Computed values

1. free-standing (101) slab of tetragonal (P42/nmc) HfO₂ with 6 cation layers, indexed on a 3.6 × 3.6 × 5.2 Å cell, 2 H₂O adsorbed on each face, 2 Gd substituting for Hf and 1 O vacancy per 45 Å² cell, dopants in the central layers: one-shot HSE06 on r²SCAN+rVV10 orbitals and geometries (remark: not checked against measurements; the doped film is only metastable) solution energy with chemical potentials set by bixbyite-type Gd₂O₃ and m-HfO₂ -0.431 eV per Gd
2. a free-standing (010) film of 6 cation layers cut from polar orthorhombic (Pca21) Hf0.5Zr0.5O2, polar axis c, Hf and Zr in alternate planes, 2×1 cell, bare, doped with 2 Gd for Hf and 1 O vacancy per 53 Å² cell, dopants in the middle layers: PBEsol on r²SCAN+rVV10 geometries (remark: not checked against measurements; the doped film is only metastable; includes a rearrangement of a face) solution energy with chemical potentials set by bixbyite-type Gd₂O₃ and m-HfO₂ -0.189 eV per Gd, absolute value of the change in the vacuum potential jump on dopant incorporation 0.06 eV